crystal & symmetry & case & method & first-step weight loss due to O2 release [%] \\
\hline
calcium metaplumbate & Pnma & - & r²SCAN & 1.8 \\
rubidium chromate & C2/m & - & r²SCAN & 4.6 \\
calcium iron oxide Ca2Fe3O8 & C2 & species: O2, start: crystal & r²SCAN & 2.8 \\
lithium barium lead oxide Li2BaPbO4 & C2/m & - & r²SCAN & 1.5 \\
lithium nickel oxide & C2 & - & r2SCAN+U & 8.2 \\
sodium calcium lead oxide Na2CaPbO4 & P2/c & - & r²SCAN & 4.5 \\
K4Pt3O8 & R-3m & - & r²SCAN & 2.9 \\
Ba2NdFeO5 & P21/c & - & r2SCAN+U & 1.3 \\
barium nickel rhodium oxide Ba2NiRhO6 & Fm-3m & species: O2, start: crystal & r2SCAN+U & 1.5 \\
gadolinium silver oxide Gd2AgO4 & Cmce & - & r²SCAN & 2.2 \\